DFT results

When Al on C's site in 4H-SiC (P63mc) (4H polytype, hexagonal (h) C site, charge +1, 2 unpaired electrons, no free-carrier scattering, averaged over directions) is calculated with r2SCAN + T-matrix and Boltzmann transport (remark: this method missed its lab check on dopants that give free carriers; the defect's scattering is probably a little low; leaves out scattering by the defect's spin or reorientation), the number density of defects degrading the 300 K lattice thermal conductivity by 10% is 2.1e+18 per cm³ and the number density of defects degrading the 300 K lattice thermal conductivity by 50% is 4.2e+19 per cm³.
We ran r2SCAN + T-matrix and Boltzmann transport on Li_i in wurtzite AlN (P6_3mc, hexagonal) (charge state +1, free-carrier scattering neglected, directionally averaged) (remark: this method missed its lab check on dopants that give free carriers; the defect's scattering is probably a little low) and found that its number density of defects degrading the 300 K lattice thermal conductivity by 10% is 2e+19 per cm³ and its number density of defects degrading the 300 K lattice thermal conductivity by 50% is 3.6e+20 per cm³.